Within LAK, beta-zirconium monosilicide ((010) in-plane biaxial strain of +3%, no out-of-plane cell relaxation) (remark: doubtful) is found to have a mean Fermi velocity of 4.213 10⁵ m/s. Within r2SCAN, Ru2RhCo [P2/m, monoclinic] is found to have a mean Fermi velocity of 4.630 10⁵ m/s, a Drude plasma energy (mean over directions) of 8.336 eV and a resistivity times mean free path, ρλ (mean over directions) of 4.291 10⁻¹⁶ Ω m². Within PBEsol, Hg3Cu [I4/mmm, tetragonal] (remark: doubtful) is found to have a mean Fermi velocity of 10.16 10⁵ m/s. BaAu2 [P6/mmm, hexagonal] was studied in MS-B86bl (remark: doubtful), where its mean Fermi velocity equals 6.432 10⁵ m/s.